First-principles data

Sn3Pb5O8 (space group I4mm)
functional: SevenNet-l3i5 (machine-learned potential)
energy of formation: -1.20 eV per atom

cubic Au-Rh compound AuRh7 (space group Fm-3m, no. 225)
functional: BLYP
energy of formation: 0.12 eV per atom